| compound | theory | remark | result |
|---|---|---|---|
| a-As–Sb–Te–Se (17 at.% As, 13 at.% Sb, 26 at.% Te and 44 at.% Se) | r2SCAN+rVV10 | a learned potential made the glass | density 5.108 g/cm³; Young's modulus 17.4 GPa; mean bond length 2.605 Å; formation energy -0.0266 eV/atom |
| non-crystalline Ge₀.₃₂Pb₀.₃₁Te₀.₃₇O₁.₆₉ | r2SCAN | a learned potential made the glass | static dielectric constant 16.4 |